First-principles data

According to r2SCAN+rVV10, a C atom (bonded to O and W, and to N of the surface; C-O 1.29 Å, C-W 2.20 Å, C-surface N 1.44 Å) of intact adsorbed W(CO)6 on bare AlN(10-10) (coverage 1.08 per nm²) (remark: at best metastable, as a reacted form is lower; a bond of the surface opens) has a height relative to the topmost heavy atom of the surface before adsorption of 1.4 angstrom.
According to r2SCAN+rVV10, an O atom (bonded to C; O-C 1.14 Å) of intact adsorbed Ni(CO)4 on clean NiSi(010) (Pnma setting, b the shortest axis) (coverage 0.89 per nm²) (remark: the thin slab distorts; the surface is metastable, as it has a lower form; partly dissociated, with a bond stretched by over 18%; at best metastable, as a reacted form is lower) has a height relative to the topmost heavy atom of the surface before adsorption of 5.1 angstrom.
According to r2SCAN+rVV10, an I atom (bonded to Ti, and to Al of the surface; I-Ti 3.14 Å, I-surface Al 2.61 Å; one of 2 alike) of intact adsorbed TiI4 on clean α-Al₂O₃(0001) slab (coverage 0.73 per nm²) (remark: partly dissociated, with a bond stretched by over 18%; at best metastable, as a reacted form is lower) has a height relative to the topmost heavy atom of the surface before adsorption of 2.8 angstrom.
At the r2SCAN+rVV10 level, a Ru atom (bonded to 6 C, and to 2 Ru and 2 Al of the surface) of intact adsorbed RuCp2 on pristine RuAl(110) (coverage 1.00 per nm²) (remark: partly dissociated, with a bond stretched by over 18%; at best metastable, as a reacted form is lower) shows a height relative to the topmost heavy atom of the surface before adsorption of 1.9 angstrom.